Compound & Symmetry & Functional & Result \\
\hline
Al₅CoMn & P4/mmm & r2SCAN, with independent particles & film's extinction coefficient k at 193 nm 2.57; film's refractive index n at 193 nm 1.00 \\
Cu₃AsSe₃S & Cm & r2SCAN, with independent particles & film's extinction coefficient k at 193 nm 1.88; film's refractive index n at 193 nm 2.39 \\
In₄BiTe₃ & I4/mmm & r2SCAN+rVV10, with independent particles & film's extinction coefficient k at 193 nm 1.81; film's refractive index n at 193 nm 1.21; thickness for an optical density of 3 at 193 nm 61 nm \\
TiW2Re & Immm & r2SCAN, with independent particles & film's extinction coefficient k at 193 nm 3.33; film's refractive index n at 193 nm 1.25; thickness for an optical density of 3 at 193 nm 32 nm \\
KIn2Sn3 & P-3m1 & r2SCAN+rVV10, with independent particles & film's extinction coefficient k at 193 nm 1.81; film's refractive index n at 193 nm 0.31 \\
cubic SnNb₃ & - & r2SCAN, with independent particles & film's extinction coefficient k at 193 nm 2.39; film's refractive index n at 193 nm 1.83 \\
Nd11Rh4Cd9 & Cmmm & r2SCAN, with independent particles & film's extinction coefficient k at 193 nm 1.88; film's refractive index n at 193 nm 1.01; thickness for an optical density of 3 at 193 nm 60 nm \\
GaRuHf & P6̄2m & r2SCAN, with independent particles & film's extinction coefficient k at 193 nm 1.98; film's refractive index n at 193 nm 1.75; thickness for an optical density of 3 at 193 nm 54 nm \\
RuNiBa₂O₆ & P3̄m1 & r2SCAN, with independent particles & film's extinction coefficient k at 193 nm 0.77; film's refractive index n at 193 nm 1.68; thickness for an optical density of 3 at 193 nm 139 nm \\
ZnTe & F4̄3m & r2SCAN+rVV10 with the gap of HSE06, with independent particles & film's extinction coefficient k at 193 nm 2.25; film's refractive index n at 193 nm 1.96 \\
InMn₇N₂ & P4/mmm & r2SCAN, with independent particles & film's extinction coefficient k at 193 nm 1.96; film's refractive index n at 193 nm 1.48; thickness for an optical density of 3 at 193 nm 55 nm \\
InPr₂N & Cmcm & r2SCAN, with independent particles & film's extinction coefficient k at 193 nm 1.60; film's refractive index n at 193 nm 1.30 \\
MgV2O5 & Cmcm & r2SCAN+rVV10 with the gap of HSE06, with independent particles & film's extinction coefficient k at 193 nm 0.06; film's refractive index n at 193 nm 2.39 \\
In5Te6 & C2/m & r2SCAN+rVV10, with independent particles & film's extinction coefficient k at 193 nm 1.69; film's refractive index n at 193 nm 1.34 \\
In₂IrRh & Fm3̄m & r2SCAN, with independent particles & film's extinction coefficient k at 193 nm 1.96; film's refractive index n at 193 nm 2.62; thickness for an optical density of 3 at 193 nm 52 nm \\
Cu₂Ca₃O₅ & Immm & r2SCAN with the gap of HSE06, with independent particles & film's extinction coefficient k at 193 nm 0.77; film's refractive index n at 193 nm 2.15; thickness for an optical density of 3 at 193 nm 135 nm \\
pyrophanite (TiMnO₃) & - & r2SCAN+U with the gap of HSE06, with independent particles & film's extinction coefficient k at 193 nm 1.00; film's refractive index n at 193 nm 2.41 \\
MnTaGe & P6̄2m & r2SCAN, with independent particles & film's extinction coefficient k at 193 nm 2.07; film's refractive index n at 193 nm 2.17; thickness for an optical density of 3 at 193 nm 51 nm \\
LiBi & P4/mmm & r2SCAN+rVV10, with independent particles & film's extinction coefficient k at 193 nm 2.32; film's refractive index n at 193 nm 1.01 \\
Sb₄SiS₇ & P3̄m1 & r2SCAN with the gap of HSE06, with independent particles & film's extinction coefficient k at 193 nm 2.00; film's refractive index n at 193 nm 1.21 \\
LaKSiSe₄ & P2₁ & r2SCAN with the gap of HSE06, with independent particles & film's extinction coefficient k at 193 nm 1.55; film's refractive index n at 193 nm 2.57 \\
AlMn₄V₃ & Pmmm & r2SCAN+rVV10, with independent particles & film's extinction coefficient k at 193 nm 1.98; film's refractive index n at 193 nm 1.09 \\
brannerite-type V₂MgO₆ & - & r2SCAN+U with the gap of HSE06, with independent particles & film's extinction coefficient k at 193 nm 0.96; film's refractive index n at 193 nm 2.02 \\
Ni₂Ba₃O₆ & I4/mmm & r2SCAN, with independent particles & film's extinction coefficient k at 193 nm 0.50; film's refractive index n at 193 nm 1.93; thickness for an optical density of 3 at 193 nm 209 nm \\
Be₂GeSiN₄ & I4̄ & r2SCAN with the gap of HSE06, with independent particles & film's extinction coefficient k at 193 nm 0.17; film's refractive index n at 193 nm 2.66 \\
Ir₂CaSr₃O₉ & P3̄m1 & r2SCAN, with independent particles & film's extinction coefficient k at 193 nm 0.65; film's refractive index n at 193 nm 2.34 \\
CuBa₂TeO₆ & C2/m & r2SCAN+U with the gap of HSE06, with independent particles & film's extinction coefficient k at 193 nm 0.34; film's refractive index n at 193 nm 2.08 \\
MgSbF₅ & C2/c & r2SCAN with the gap of HSE06, with independent particles & film's extinction coefficient k at 193 nm 0.45; film's refractive index n at 193 nm 1.85 \\
SnAg₃Mg & Cmcm & r2SCAN, with independent particles & film's extinction coefficient k at 193 nm 1.43; film's refractive index n at 193 nm 0.88; thickness for an optical density of 3 at 193 nm 80 nm \\
AlNi₆Sc₁₂ & Im3̄ & r2SCAN, with independent particles & film's extinction coefficient k at 193 nm 1.80; film's refractive index n at 193 nm 1.07; thickness for an optical density of 3 at 193 nm 62 nm \\
double perovskite OsYSr₂O₆ & - & r2SCAN with the gap of HSE06, with independent particles & film's extinction coefficient k at 193 nm 0.28; film's refractive index n at 193 nm 2.07 \\
In₂BaGe₂ & P3̄m1 & r2SCAN, with independent particles & film's extinction coefficient k at 193 nm 2.00; film's refractive index n at 193 nm 0.64 \\